With GGA-PBE, we obtain for Fe₂RhNi in P4/mmm a V/N of 12.6 Å3/atom.
With MACE-MPA-0 (machine-learned potential), we obtain for Ca₃SnTi₂O₉ in Cmmm a V/N of 12.3 Å3/atom.